Simulation summary

| Compound | System | Method | Remark | Result |
|---|---|---|---|---|
| formation of [V(C2H4O2)(OH)(H2O)4]²⁺ from [V(H2O)6]³⁺ and C2H3O2⁻ in aqueous solution with release of H2O | ligand, in any protonation state: acetate | ωB97M-V/SMD//B3LYP-D4 with no outer waters | this method missed its lab check; the method's mean absolute error on like measurements is 9.3 log units | common logarithm of the equilibrium binding constant at 25 °C 14.9; standard free energy of reaction (ΔG°_r, 25 °C) -85.3 kJ mol⁻¹ |
| the aqueous equilibrium [Ce(C2H5NO2)(OH)(H2O)5]³⁺ + C2H4NO2⁻ ⇌ [Ce(C2H5NO2)2(OH)2(H2O)4]²⁺ | ligand, in any protonation state: glycinate | ωB97M-V/SMD//B3LYP-D4 with 12 explicit outer waters | this method missed its lab check; the method's mean absolute error on like measurements is 2.5 log units | common logarithm of the equilibrium binding constant at 25 °C 7.4; standard free energy of reaction (ΔG°_r, 25 °C) -42.0 kJ mol⁻¹ |
| solution equilibrium [Ce(H2O)8]^3+ + C6H5O3^- <=> [Ce(C6H5O3)(H2O)6]^2+ + 2 H2O with water as the solvent | ligand, in any protonation state: maltolate | PBE0-D3(BJ)/SMD//B3LYP-D4 with no outer waters | the same calculation in ωB97M-V/SMD missed its lab check; the method's mean absolute error on like measurements is 10.0 log units | common logarithm of the equilibrium binding constant at 25 °C 15.1 |
| formation of [Pt(NO3)2(H2O)2] from [Pt(NO3)(H2O)3]⁺ and NO3⁻ in aqueous solution with loss of H2O | ligand, in any protonation state: nitrate | PBE0-D3(BJ)/SMD//B3LYP-D4 with no outer waters | the same calculation in ωB97M-V/SMD missed its lab check; the method's mean absolute error on like measurements is 10.0 log units | common logarithm of the equilibrium binding constant at 25 °C 3.4 |
| inner-sphere complex formation in water ([Bi(H2O)8]³⁺ + Br⁻ ⇌ [BiBr(H2O)7]²⁺ + H2O) | - | ωB97M-V/SMD//B3LYP-D4 with 12 explicit outer waters plus a DLPNO-CCSD(T) correction found without them | the same calculation in ωB97M-V/SMD missed its lab check; the method's mean absolute error on like measurements is 2.3 log units | common logarithm of the equilibrium binding constant at 25 °C 2.0 |
| the aqueous equilibrium [Bi(C2H5NO2)(OH)(H2O)3]²⁺ + C2H4NO2⁻ ⇌ [Bi(C2H4NO2)2(H2O)4]⁺ | ligand, in any protonation state: glycinate | ωB97M-V/SMD//B3LYP-D4 with 12 explicit outer waters | this method missed its lab check; the method's mean absolute error on like measurements is 2.5 log units | common logarithm of the equilibrium binding constant at 25 °C 8.4; standard free energy of reaction (ΔG°_r, 25 °C) -48.2 kJ mol⁻¹ |
| the aqueous equilibrium [Ga(H2PO4)2(H2O)4]⁺ + H2PO4⁻ ⇌ [Ga(H2PO4)3(H2O)3] + H2O | ligand, in any protonation state: phosphate | PBE0-D3(BJ)/SMD//B3LYP-D4 with no outer waters | the same calculation in ωB97M-V/SMD missed its lab check; the method's mean absolute error on like measurements is 10.0 log units; a structure keeps a stray imaginary mode | common logarithm of the equilibrium binding constant at 25 °C 10.1 |
| Br⁻ coordination to aqueous [Mg(H2O)6]²⁺ forming [MgBr(H2O)5]⁺ and releasing H2O | - | r²SCAN-D4/SMD//B3LYP-D4 with no outer waters | the same calculation in ωB97M-V/SMD missed its lab check; the method's mean absolute error on like measurements is 10.1 log units | common logarithm of the equilibrium binding constant at 25 °C 2.5 |